Computed values

LiBa2Sn6 (P-3m1) by PBEsol => net magnetization 0.00 μB per atom
Li2SrSiO4 (P3121) by r²SCAN => G 62 GPa, Young's modulus E 152 GPa
wurtzite-stannite Cu2CdGeS4 (Pmn21), temperature: 300 by r2SCAN+rVV10 => c-axis κ_lat at 300 K from first-principles Boltzmann transport (r²SCAN) 4.64 W/mK
anti-Th3P4-type Tb4Bi3 by r2SCAN+rVV10, quasi-harmonic to first order => r2SCAN thermal pressure coefficient at 300 K 2.37 MPa/K, average Grüneisen parameter at 300 K from dispersion-corrected r2SCAN 1.67, average linear thermal expansion coefficient at 300 K (dispersion-corrected r2SCAN) 12.4 10⁻⁶/K
BeZnSi2P4 (I-4) by r²SCAN => a-axis lattice thermal conductivity at 300 K (r2SCAN, phonon BTE) 40.38 W/mK, component of the lattice thermal conductivity tensor along b at 300 K (DFT-r2SCAN, BTE) 40.38 W/mK, c-axis κ_lat at 300 K from first-principles Boltzmann transport (r²SCAN) 37.48 W/mK, κ-weighted median phonon MFP (r2SCAN, BTE, 300 K) 500.1 nm, r2SCAN-BTE orientationally averaged lattice thermal conductivity at 300 K in the isotopically pure limit 42.19 W/mK, relative weight of four-phonon processes in the scattering of heat-conducting phonons at 300 K (r2SCAN Boltzmann transport) 5.2 %
CaTi(BO3)2 (R-3) by r2SCAN+U+rVV10 => net magnetization 0.00 μB per atom
ordered ZnSnSb0.5P1.5 (C2), temperature: 300, mass of: Sb, mass: 31.0 by Boltzmann equation in r2SCAN+rVV10, with Sb's mass set to 31 => orientation-averaged phonon thermal conductivity at 300 K from the Boltzmann transport equation using r²SCAN and a modified mass for one element 27.77 W/mK, r2SCAN Boltzmann-transport lattice thermal conductivity κ_l along the best-conducting direction at 300 K after mass substitution on one element 29.27 W/mK, κ_lat along the lowest-conductivity axis (T = 300 K, BTE, r²SCAN, mass of one atomic species changed) 26.05 W/mK, ratio of maximum to minimum directional lattice thermal conductivity at 300 K from the Boltzmann transport equation with r2SCAN and an altered atomic mass for one element 1.12, direction-averaged κ_L at 300 K without isotope scattering (r2SCAN phonon BTE, modified atomic mass for one element) 31.05 W/mK, average frequency-normalised phonon broadening at 300 K from Boltzmann transport in r2SCAN with a modified mass for one element 0.41 %
ordered CdSnSb1.5P0.5 (C2) by Boltzmann equation in r2SCAN+rVV10 (remark: without scattering by electrons) => r2SCAN Boltzmann-transport lattice thermal conductivity anisotropy (highest/lowest direction) at 300 K 1.04, r2SCAN BTE phonon thermal conductivity κ_ph in the direction of poorest heat conduction at 300 K 4.32 W/mK, average lattice thermal conductivity at 300 K (r2SCAN+rVV10) 4.39 W/mK
inverse spinel magnesium gallate (Imma) by r²SCAN => net magnetization 0.00 μB per atom
Na2Ga7Ge (P-4m2) by r2SCAN, from the Fermi surface => mean intraband plasma frequency 4.98 eV
ZnBe3Te4 (P-43m) by r2SCAN+rVV10 => net magnetization 0.00 μB per atom
InSn2I5 (I4/mcm) by r2SCAN+rVV10 => formation energy per atom -0.51 eV per atom